DFT results

At the r2SCAN+U level, B1 Co1 O3 (R-3c, no. 167) shows a hydrostatic pressure coefficient of the energy gap of 11.2 meV/GPa, a calculated slope of E$_g$ versus the natural logarithm of volume of -2.63 eV, a calculated volume deformation potential of the minimum direct band gap of -2.33 eV and a bulk modulus B of 234 GPa. At the r2SCAN+rVV10 level, CuC$_{10}$N$_3$H$_9$Cl$_2$ (C2, no. 5) shows a hydrostatic pressure coefficient of the energy gap of -40.9 meV/GPa, a calculated slope of E$_g$ versus the natural logarithm of volume of 0.57 eV, a calculated volume deformation potential of the minimum direct band gap of 0.86 eV and a bulk modulus B of 13.8 GPa. According to r2SCAN+rVV10, C15H8Br2N2 (P-1) has a hydrostatic pressure coefficient of the energy gap of -221 meV/GPa, a calculated slope of E$_g$ versus the natural logarithm of volume of 2.01 eV, a calculated volume deformation potential of the minimum direct band gap of 1.97 eV and a bulk modulus B of 9.1 GPa. At the DFT (r2SCAN) level, Ag3 F6 Rh1 (C2/m, no. 12) shows a hydrostatic pressure coefficient of the energy gap of -32.0 meV/GPa, a calculated slope of E$_g$ versus the natural logarithm of volume of 1.67 eV, a calculated volume deformation potential of the minimum direct band gap of 1.67 eV and a bulk modulus B of 52.0 GPa. At the r2SCAN+rVV10 level, Ag1 P15 (P-1, no. 2) shows a hydrostatic pressure coefficient of the energy gap of -184 meV/GPa, a calculated slope of E$_g$ versus the natural logarithm of volume of 4.11 eV, a calculated volume deformation potential of the minimum direct band gap of 3.41 eV and a bulk modulus B of 22.3 GPa. At the r2SCAN+rVV10 level, EuCl2 (Pnma) shows a hydrostatic pressure coefficient of the energy gap of -78.3 meV/GPa, a calculated slope of E$_g$ versus the natural logarithm of volume of 3.30 eV, a calculated volume deformation potential of the minimum direct band gap of 3.22 eV, a volume scaling exponent of the magnetic moment of 0.00 and a bulk modulus B of 42.1 GPa. According to DFT (r2SCAN), O7 Pb1 Zr3 (P2$_1$/m, no. 11) has a hydrostatic pressure coefficient of the energy gap of 4.7 meV/GPa, a calculated slope of E$_g$ versus the natural logarithm of volume of -0.62 eV, a calculated volume deformation potential of the minimum direct band gap of -1.46 eV and a bulk modulus B of 132 GPa. According to r2SCAN+U, Co1 Cr1 Ga1 O4 (P4$_1$22, no. 91) has a hydrostatic pressure coefficient of the energy gap of -0.2 meV/GPa, a calculated slope of E$_g$ versus the natural logarithm of volume of 0.03 eV, a calculated volume deformation potential of the minimum direct band gap of 0.68 eV, a volume scaling exponent of the magnetic moment of 0.19 and a bulk modulus B of 195 GPa. According to r2SCAN+rVV10, Bi3 Ga1 Se6 (Cmc2$_1$, no. 36) has a hydrostatic pressure coefficient of the energy gap of 23.3 meV/GPa, a calculated slope of E$_g$ versus the natural logarithm of volume of -1.18 eV, a calculated volume deformation potential of the minimum direct band gap of -2.91 eV and a bulk modulus B of 50.9 GPa. According to r2SCAN+rVV10, C$_4$H$_8$AsOPS$_2$ (P-1, no. 2) has a hydrostatic pressure coefficient of the energy gap of -123 meV/GPa, a calculated slope of E$_g$ versus the natural logarithm of volume of 1.80 eV, a calculated volume deformation potential of the minimum direct band gap of 1.58 eV and a bulk modulus B of 14.6 GPa. According to DFT (r2SCAN), Gd6 Ir1 O12 (R-3, no. 148) has a hydrostatic pressure coefficient of the energy gap of -14.7 meV/GPa, a calculated slope of E$_g$ versus the natural logarithm of volume of 2.17 eV, a volume scaling exponent of the magnetic moment of 0.03 and a bulk modulus B of 148 GPa. At the r2SCAN+rVV10 level, C$_2$H$_2$KN$_5$O$_2$ (P2$_1$/c, no. 14) shows a hydrostatic pressure coefficient of the energy gap of -65.2 meV/GPa, a calculated slope of E$_g$ versus the natural logarithm of volume of 1.11 eV, a calculated volume deformation potential of the minimum direct band gap of 1.06 eV and a bulk modulus B of 17.1 GPa. According to r2SCAN+rVV10, beta-K$_2$Hg$_3$Ge$_2$S$_8$ has a hydrostatic pressure coefficient of the energy gap of -95.2 meV/GPa, a calculated slope of E$_g$ versus the natural logarithm of volume of 2.29 eV, a calculated volume deformation potential of the minimum direct band gap of 3.44 eV and a bulk modulus B of 24.1 GPa. At the r2SCAN+rVV10 level, NH4OCN (P4/nmm) shows a hydrostatic pressure coefficient of the energy gap of 80.6 meV/GPa, a calculated slope of E$_g$ versus the natural logarithm of volume of -1.95 eV, a calculated volume deformation potential of the minimum direct band gap of -2.92 eV and a bulk modulus B of 24.2 GPa. According to r2SCAN+rVV10, Au2 Ba1 Ge1 S2 Se2 (C2, no. 5) has a hydrostatic pressure coefficient of the energy gap of -138 meV/GPa, a calculated slope of E$_g$ versus the natural logarithm of volume of 4.65 eV, a calculated volume deformation potential of the minimum direct band gap of 5.21 eV and a bulk modulus B of 33.7 GPa. At the r2SCAN+U level, FeSbO2F2 (C2/c) shows a hydrostatic pressure coefficient of the energy gap of 16.3 meV/GPa, a calculated slope of E$_g$ versus the natural logarithm of volume of -1.06 eV, a calculated volume deformation potential of the minimum direct band gap of -1.29 eV, a volume scaling exponent of the magnetic moment of 0.00 and a bulk modulus B of 64.9 GPa. According to DFT (r2SCAN), Ga2 O5 Sr2 (Pbca, no. 61) has a hydrostatic pressure coefficient of the energy gap of 33.0 meV/GPa, a calculated slope of E$_g$ versus the natural logarithm of volume of -2.57 eV, a calculated volume deformation potential of the minimum direct band gap of -2.57 eV and a bulk modulus B of 78.0 GPa. At the r2SCAN+rVV10 level, Cu1 Na3 Se4 Sn1 (P2$_1$/c, no. 14) shows a hydrostatic pressure coefficient of the energy gap of 39.0 meV/GPa, a calculated slope of E$_g$ versus the natural logarithm of volume of -1.10 eV, a calculated volume deformation potential of the minimum direct band gap of -1.10 eV and a bulk modulus B of 28.1 GPa. At the r2SCAN+rVV10 level, SiBCNH$_3$Cl$_5$ (P2$_1$/m, no. 11) shows a hydrostatic pressure coefficient of the energy gap of -106 meV/GPa, a calculated slope of E$_g$ versus the natural logarithm of volume of 1.08 eV, a calculated volume deformation potential of the minimum direct band gap of 0.43 eV and a bulk modulus B of 10.2 GPa. According to DFT (r2SCAN), O6 Te1 Yb2 (P321, no. 150) has a hydrostatic pressure coefficient of the energy gap of 8.7 meV/GPa, a calculated slope of E$_g$ versus the natural logarithm of volume of -1.24 eV, a calculated volume deformation potential of the minimum direct band gap of -1.22 eV, a volume scaling exponent of the magnetic moment of 0.02 and a bulk modulus B of 143 GPa. At the r2SCAN+U level, Bi1 Cr2 Fe1 O8 (C2/m, no. 12) shows a hydrostatic pressure coefficient of the energy gap of 4.2 meV/GPa, a calculated slope of E$_g$ versus the natural logarithm of volume of -0.78 eV, a calculated volume deformation potential of the minimum direct band gap of -0.51 eV, a volume scaling exponent of the magnetic moment of 0.86 and a bulk modulus B of 185 GPa. At the r2SCAN+U level, SrGd2Co2O7 (P21) shows a hydrostatic pressure coefficient of the energy gap of 2.4 meV/GPa, a calculated slope of E$_g$ versus the natural logarithm of volume of -0.37 eV, a calculated volume deformation potential of the minimum direct band gap of -0.33 eV, a volume scaling exponent of the magnetic moment of 0.13 and a bulk modulus B of 155 GPa. At the DFT (r2SCAN) level, La3CdAlS7 (P63) shows a hydrostatic pressure coefficient of the energy gap of -51.5 meV/GPa, a calculated slope of E$_g$ versus the natural logarithm of volume of 2.90 eV, a calculated volume deformation potential of the minimum direct band gap of 2.62 eV and a bulk modulus B of 56.4 GPa. According to r2SCAN+U, Cs1 F6 Fe3 O6 Se2 (P-3m1, no. 164) has a hydrostatic pressure coefficient of the energy gap of 28.3 meV/GPa, a calculated slope of E$_g$ versus the natural logarithm of volume of -0.99 eV, a volume scaling exponent of the magnetic moment of 0.01 and a bulk modulus B of 34.9 GPa. At the DFT (r2SCAN) level, Cd1 Mg5 O6 (C2/m, no. 12) shows a hydrostatic pressure coefficient of the energy gap of 38.2 meV/GPa, a calculated slope of E$_g$ versus the natural logarithm of volume of -6.16 eV, a calculated volume deformation potential of the minimum direct band gap of -6.70 eV and a bulk modulus B of 161 GPa. According to DFT (r2SCAN), cubic magnesium hexafluorozirconate has a hydrostatic pressure coefficient of the energy gap of 41.8 meV/GPa, a calculated slope of E$_g$ versus the natural logarithm of volume of -3.40 eV, a calculated volume deformation potential of the minimum direct band gap of -3.40 eV and a bulk modulus B of 81.4 GPa. At the DFT (r2SCAN) level, Co1 F1 S1 (P2/m, no. 10) shows a hydrostatic pressure coefficient of the energy gap of -7.3 meV/GPa, a calculated slope of E$_g$ versus the natural logarithm of volume of 0.69 eV, a calculated volume deformation potential of the minimum direct band gap of 0.66 eV, a volume scaling exponent of the magnetic moment of 0.19 and a bulk modulus B of 94.3 GPa. At the DFT (r2SCAN) level, Sm3WO6(BO3) (P63) (remark: 4f levels left out) shows a hydrostatic pressure coefficient of the energy gap of 4.7 meV/GPa, a calculated slope of E$_g$ versus the natural logarithm of volume of -0.65 eV, a calculated volume deformation potential of the minimum direct band gap of -0.40 eV and a bulk modulus B of 139 GPa. According to r2SCAN+U, Cl2 Ni1 O6 Se2 Sr2 (P2$_1$/c, no. 14) has a hydrostatic pressure coefficient of the energy gap of 27.9 meV/GPa, a calculated slope of E$_g$ versus the natural logarithm of volume of -1.63 eV, a calculated volume deformation potential of the minimum direct band gap of -1.70 eV, a volume scaling exponent of the magnetic moment of -0.02 and a bulk modulus B of 58.5 GPa. At the r2SCAN+U+rVV10 level, H4 N1 O7 V3 (P-1, no. 2) shows a hydrostatic pressure coefficient of the energy gap of -22.2 meV/GPa, a calculated slope of E$_g$ versus the natural logarithm of volume of 1.52 eV, a calculated volume deformation potential of the minimum direct band gap of 1.50 eV, a volume scaling exponent of the magnetic moment of 0.02 and a bulk modulus B of 68.4 GPa. At the r2SCAN+rVV10 level, C$_2$H$_4$CdIN$_5$ (P2$_1$/c, no. 14) shows a hydrostatic pressure coefficient of the energy gap of 57.6 meV/GPa, a calculated slope of E$_g$ versus the natural logarithm of volume of -1.08 eV, a calculated volume deformation potential of the minimum direct band gap of -1.59 eV and a bulk modulus B of 18.8 GPa. According to DFT (r2SCAN), Li1 O4 P1 Pb1 (Pna2$_1$, no. 33) has a hydrostatic pressure coefficient of the energy gap of -53.2 meV/GPa, a calculated slope of E$_g$ versus the natural logarithm of volume of 2.63 eV, a calculated volume deformation potential of the minimum direct band gap of 1.29 eV and a bulk modulus B of 49.4 GPa.